ordered Hf$_{0.25}$Zr$_{0.5}$Ti$_{0.25}$O$_{2}$ (Cm)
functional: PBEsol
calculated smallest direct gap: 3.073 eV

ordered PbHf$_{0.5}$Ti$_{0.5}$O$_{3}$ (P4mm)
functional: PBEsol
energy of formation: -2.52 eV/atom